Computed values

Within DFT (PBE), LaLuO3 [P3m1] is found to have a lowest ω_opt(Γ) (< 0 if imaginary) of 93.94 1/cm, a mean clamped-ion dielectric constant of 4.498, a directionally averaged long-wavelength refractive index of 2.121 and a birefringence (ne − no) of -0.043.